DFT results

Within harmonic transition-state theory on RPBE//rev-vdW-DF2, diene decoordination Ru(dmbd)(CO)$_3$* → Ru(CO)$_3$* + dmbd* on NH-covered Ru(10$\bar{1}$5) (5.9 nm⁻²) (1.69 nm² cell, dmbd: 2,3-dimethylbutadiene) (remark: the layer rearranges into a higher form than its reference, and a lower one may exist; the search may have missed a lower arrangement of the layer; may be too fast, as any rise to the separated fragments isn't counted) is found to have a log10 of the reactive sticking coefficient at 300 °C, neglecting site blocking by the layer of -8.9.
the dissociation of adsorbed HCHO into adsorbed CH$_2$ and O on Mo(110) at an EtCp precoverage of 2.3 nm⁻² (supercell area of 1.75 nm²) was studied in harmonic transition-state theory on r2SCAN+rVV10//rev-vdW-DF2 (remark: the same calculation in rev-vdW-DF2 missed its lab check on clean surfaces' barriers; any barrier to entering the layer is left out), where its log10 of the reactive sticking coefficient at 300 °C, neglecting site blocking by the layer equals 0.0.
the reaction Rh(acac)(cod)* → Rh(cyclo[CH2CH2CHCHCH2CHCHCH])(acac)* + H* on Rh(211) precovered with 7.3 CO per nm² (1.78 nm² cell, acac: acetylacetonate, cod: 1,5-cyclooctadiene) was studied in harmonic transition-state theory on rev-vdW-DF2 (remark: this method missed its lab check on clean surfaces' barriers; any barrier to entering the layer is left out; may be too fast, as any rise to the separated fragments isn't counted), where its log10 of the reactive sticking coefficient at 300 °C, neglecting site blocking by the layer equals -1.0.
Within harmonic transition-state theory on optB88-vdW//rev-vdW-DF2, the reaction Ir(CH2CHCHCH2)(Cp)* → Ir(cyclo[CCHCHCHCH])(CH2CHCHCH2)* + H* on Ir(111) precovered with 5.6 NH per nm² (1.61 nm² cell) (remark: the same calculation in rev-vdW-DF2 missed its lab check on clean surfaces' barriers; the layer has a lower arrangement that the search missed; counts from the reactant's rearranged layer; the top may be too high, as its layer is in a higher form than the reactant's; the search may have missed a lower arrangement of the layer; any barrier to entering the layer is left out; may be too fast, as any rise to the separated fragments isn't counted) is found to have a log10 of the reactive sticking coefficient at 300 °C, neglecting site blocking by the layer of -1.9.
Within harmonic transition-state theory on optB88-vdW//rev-vdW-DF2, the elementary step Si$_3$H$_8$* → SiH$_3$SiH$_2$* + SiH$_3$* on the Si-terminated C54-TiSi$_2$(111) slab bearing 5.9 I per nm² (supercell area of 1.36 nm²) (remark: the same calculation in rev-vdW-DF2 missed its lab check on clean surfaces' barriers; the layer has a lower arrangement that the search missed; the layer rearranges into a higher form than its reference, and a lower one may exist) is found to have a log10 of the reactive sticking coefficient at 300 °C, neglecting site blocking by the layer of -14.0.
Within harmonic transition-state theory on r2SCAN+rVV10//rev-vdW-DF2, the splitting of surface-bound AlI$_3$ into surface-bound AlI$_2$ and I on the Al/Ir-terminated (110) face of IrAl already carrying 9.8 adsorbed fluorine atoms per square nanometer (supercell area of 1.02 nm²) (remark: the same calculation in rev-vdW-DF2 missed its lab check on clean surfaces' barriers; the layer has a lower arrangement that the search missed; the barrier may be too high, as the path starts above the reactants' lowest state; the saddle has no imaginary mode on a rigid slab; the surface itself rearranges; the layer rearranges into a higher form than its reference, and a lower one may exist; the search may have missed a lower arrangement of the layer; may include a further rebuilding of the surface; may be too fast, as any rise to the separated fragments isn't counted) is found to have a log10 of the reactive sticking coefficient at 300 °C, neglecting site blocking by the layer of 0.0.
AlI$_3$(ads) → AlI$_2$(ads) + I(ads) on Al$_3$Ta(110) (Al termination, Cl precoverage 8.6 nm⁻²) (supercell area of 1.4 nm²) was studied in harmonic transition-state theory on rev-vdW-DF2 (remark: this method missed its lab check on clean surfaces' barriers; the layer has a lower arrangement that the search missed; the surface itself rearranges; counts from the reactant's rearranged layer; may include a further rebuilding of the surface; may be too fast, as any rise to the separated fragments isn't counted), where its log10 of the reactive sticking coefficient at 300 °C, neglecting site blocking by the layer equals -9.2.
the reaction Co(Me-amd)2* → Co(CH3NC(CH2)NCH3)(Me-amd)* + H* on Si-terminated CoSi2(111) precovered with 6.1 I per nm² (1.49 nm² cell, Me-amd: N,N'-dimethylacetamidinate) was studied in harmonic transition-state theory on r2SCAN+rVV10//rev-vdW-DF2 (remark: the same calculation in rev-vdW-DF2 missed its lab check on clean surfaces' barriers; the surface itself rearranges; the search may have missed a lower arrangement of the layer; may be too fast, as any rise to the separated fragments isn't counted; may be bound too weakly, as this method favours another spin), where its log10 of the reactive sticking coefficient at 300 °C, neglecting site blocking by the layer equals -14.8.
the reaction ScCp3* → Sc(cyclo[CCHCHCHCH])Cp2* + H* on Al/Sc-terminated Al3Sc(111) precovered with 3.4 C2H5 per nm² (supercell area of 2.03 nm²) was studied in harmonic transition-state theory on RPBE//rev-vdW-DF2 (remark: the surface itself rearranges; the layer rearranges into a higher form than its reference, and a lower one may exist; any barrier to entering the layer is left out; may be too fast, as any rise to the separated fragments isn't counted), where its log10 of the reactive sticking coefficient at 300 °C, neglecting site blocking by the layer equals -22.6.
Within harmonic transition-state theory on rev-vdW-DF2, the decomposition of SiH$_3$Cl* to SiH$_2$Cl* + H* on the Ni/Si termination of NiSi(111) in the presence of preadsorbed nickel (7.8 atoms/nm²) (supercell area of 1.16 nm²) (remark: this method missed its lab check on clean surfaces' barriers; the saddle is mainly another motion than the bond's breaking) is found to have a log₁₀ of the surface reaction probability per collision from the gas phase at 300 °C of 0.0.
the reaction Si3H8* → SiH3SiHSiH3* + H* on Si-terminated tetragonal MoSi2(112) precovered with 5.6 I per nm² (1.24 nm² cell) was studied in harmonic transition-state theory on rev-vdW-DF2 (remark: this method missed its lab check on clean surfaces' barriers; the barrier may be far too high, as the path may not begin at the reactant's lowest pose; the surface itself rearranges; the layer rearranges into a higher form than its reference, and a lower one may exist; the search may have missed a lower arrangement of the layer), where its log10 of the reactive sticking coefficient at 300 °C, neglecting site blocking by the layer equals -11.9.
Within harmonic transition-state theory on rev-vdW-DF2, the reaction SiH2Cl2* → SiHCl2* + H* on Si-terminated TaSi2(10-12) precovered with 7.9 Br per nm² (1.53 nm² cell) (remark: this method missed its lab check on clean surfaces' barriers; the layer has a lower arrangement that the search missed; the surface itself rearranges; the layer rearranges into a higher form than its reference, and a lower one may exist; may include a further rebuilding of the surface; the barrier may be far too high, as the top wasn't joined to the reactant; no saddle, as the path falls straight to the products) is found to have a log10 of the reactive sticking coefficient at 300 °C, neglecting site blocking by the layer of -15.9.